formula	case	theory	remark	result
4H-SiC(000-1):H (1 ML H on the top C layer) after substitution of 6.1 H nm⁻² by Cl	reaction H(surface) + 1/2 Cl2(g) → Cl(surface) + 1/2 H2(g), 0.98 nm² cell	RPBE//r²SCAN+rVV10	r2SCAN+rVV10 missed its lab check on metals; on the hexagonally stacked one of this polytype's two terraces	mean ΔE_rxn from zero up to this coverage 0.34 eV
AlN(10-10):OH,H (one OH per top Al, one H per top N) with 4.3 OH nm⁻² → Br	reaction OH(surface) + 1/2 Br2(g) → Br(surface) + 1/2 O2(g) + 1/2 H2(g), 0.93 nm² cell	RPBE//r²SCAN+rVV10	not checked against measurements; the starting surface has a lower form	mean ΔE_rxn from zero up to this coverage 2.00 eV
initially bare Si(100), with buckled dimers (p(2×2)), after adsorbing 0.8 S per nm²	reaction 1/2 S2(g) → S(surface), 1.18 nm² cell	r²SCAN+rVV10	this method missed its lab check on metals	mean ΔE_rxn from zero up to this coverage -2.55 eV
I-adsorbed Al(100) (θ = 9.4 I/nm², initially adsorbate-free surface)	reaction HI(g) → I(surface) + 1/2 H2(g), 1.27 nm² cell	r²SCAN+rVV10	this method missed its lab check; a rebuilt layer, which a real surface needn't reach	mean ΔE_rxn from zero up to this coverage -1.40 eV
initially bare GaAs(110), after adsorbing 8.9 F per nm²	reaction HF(g) → F(surface) + 1/2 H2(g), 1.35 nm² cell	rev-vdW-DF2//r²SCAN+rVV10	r2SCAN+rVV10 missed its lab check on metals; a rebuilt layer, which a real surface needn't reach	mean ΔE_rxn from zero up to this coverage -0.61 eV
initially bare amorphous Al2O3, after replacing 7.2 O per nm² by 2 Cl each	reaction O(surface) + 2 HCl(g) → 2 Cl(surface) + H2O(g), 1.11 nm² cell	r²SCAN+rVV10	not checked against measurements; a rebuilt layer, which a real surface needn't reach; one patch of a glass that a learned potential made	mean reaction energy between 5.4 nm⁻² and this coverage 0.13 eV
HF-exposed hydroxylated m-ZrO2(001) (starting surface 7.5 bridging OH/nm², HF uptake 3.7 per nm²)	reaction HF(g) → HF(surface, split or whole), 1.07 nm² cell	rev-vdW-DF2//r²SCAN+rVV10	not checked against measurements	mean ΔE_rxn from zero up to this coverage -1.32 eV; mean reaction energy between 1.9 nm⁻² and this coverage -1.22 eV
initially bare NbN(100), after replacing 1.3 N per nm² by O	reaction N(surface) + H2O(g) + 1/2 H2(g) → O(surface) + NH3(g), 0.78 nm² cell	rev-vdW-DF2//r²SCAN+rVV10	not checked against measurements; a rebuilt layer, which a real surface needn't reach	mean ΔE_rxn from zero up to this coverage 0.12 eV
HCl-adsorbed Cu2O(111) (surface density 7.3 HCl nm⁻², no preadsorbed species)	reaction HCl(g) → HCl(surface, split or whole), 1.24 nm² cell	r²SCAN+rVV10	not checked against measurements; a rebuilt layer, which a real surface needn't reach	mean ΔE_rxn from zero up to this coverage -1.56 eV; mean reaction energy between 4.8 nm⁻² and this coverage -1.03 eV
H-capped Ge(111) (H:Ge = 1:1 in the top layer) carrying 1.6 adsorbed O per nm²	reaction 1/2 O2(g) → O(surface), 1.25 nm² cell	HSE06//r²SCAN+rVV10	r2SCAN+rVV10 missed its lab check on metals	mean ΔE_rxn from zero up to this coverage -2.48 eV; mean reaction energy between 0.8 nm⁻² and this coverage -2.51 eV
initially bare Ru(10-10), after adsorbing 13.1 Br per nm²	reaction Br(g) → Br(surface), 0.92 nm² cell	r²SCAN+rVV10	this method missed its lab check; a rebuilt layer, which a real surface needn't reach; r2SCAN+rVV10's magnetism here may be an artefact	mean ΔE_rxn from zero up to this coverage -2.83 eV
H-covered ZrN(100) at a coverage of 28.6 H atoms/nm², starting from the clean surface	reaction H(g) → H(surface), 0.84 nm² cell	RPBE//r²SCAN+rVV10	not checked against measurements; a rebuilt layer, which a real surface needn't reach	mean ΔE_rxn from zero up to this coverage -2.20 eV
fluorinated monoclinic HfO2 (001) slab, 7.6 bridging F per nm², 3.8 O per nm² replaced by 2 F each	reaction O(surface) + 2 HF(g) → 2 F(surface) + H2O(g), 1.05 nm² cell	RPBE//r²SCAN+rVV10	not checked against measurements; the starting surface has a lower form	mean ΔE_rxn from zero up to this coverage -1.27 eV; mean reaction energy between 2.8 nm⁻² and this coverage -1.19 eV
F-adsorbed Nb(110) (θ = 26.1 F/nm², initially adsorbate-free surface)	reaction 1/2 F2(g) → F(surface), 0.92 nm² cell	rev-vdW-DF2//r²SCAN+rVV10	r2SCAN+rVV10 missed its lab check; a rebuilt layer, which a real surface needn't reach	mean ΔE_rxn from zero up to this coverage -4.18 eV; mean reaction energy between 19.5 nm⁻² and this coverage -3.71 eV
N-covered InP(110) at a coverage of 2.7 N atoms/nm², starting from the clean surface	reaction 1/2 N2(g) → N(surface), 1.47 nm² cell	RPBE//r²SCAN+rVV10	r2SCAN+rVV10 missed its lab check on metals; a rebuilt layer, which a real surface needn't reach	mean ΔE_rxn from zero up to this coverage 0.47 eV; mean reaction energy between 1.4 nm⁻² and this coverage -0.03 eV
initially bare GaN(10-10), after replacing 2 N by 3 O at 3.0 places per nm²	reaction 2 N(surface) + 3 H2O(g) → 3 O(surface) + 2 NH3(g), 0.99 nm² cell	HSE06//r²SCAN+rVV10	not checked against measurements	mean ΔE_rxn from zero up to this coverage -2.73 eV; mean reaction energy between 2.0 nm⁻² and this coverage -2.38 eV
N-adsorbed Rh(111) (θ = 5.4 N/nm², initially adsorbate-free surface)	reaction N(g) → N(surface), 0.75 nm² cell	RPBE//r²SCAN+rVV10	r2SCAN+rVV10 missed its lab check; r2SCAN+rVV10's magnetism here may be an artefact	mean ΔE_rxn from zero up to this coverage -4.96 eV
F-adsorbed W(100) (θ = 10.0 F/nm², initially adsorbate-free surface)	reaction F(g) → F(surface), 0.80 nm² cell	RPBE//r²SCAN+rVV10	r2SCAN+rVV10 missed its lab check; r2SCAN+rVV10's magnetism here may be an artefact	mean ΔE_rxn from zero up to this coverage -5.25 eV
asymmetric-dimer Si0.5Ge0.5(100)-p(2×2) dosed from the pristine state to 3.3 adsorbed H per nm²	reaction 1/2 H2(g) → H(surface), 1.23 nm² cell	r²SCAN+rVV10	this method missed its lab check on metals; one random arrangement of the alloy	mean ΔE_rxn from zero up to this coverage -0.83 eV; mean reaction energy between 1.6 nm⁻² and this coverage -0.85 eV
F-adsorbed Ag(100) (θ = 6.0 F/nm², initially adsorbate-free surface)	reaction 1/2 F2(g) → F(surface), 1.33 nm² cell	r²SCAN+rVV10	this method missed its lab check	mean ΔE_rxn from zero up to this coverage -2.99 eV; mean reaction energy between 3.0 nm⁻² and this coverage -2.93 eV